TbNa3Cl6 [No. 148] | r2SCAN meta-GGA | bulk elastic modulus: 17 GPa
SrCaSi [P4/nmm] | HSE06 hybrid DFT | calculated energy band gap: 0.8 eV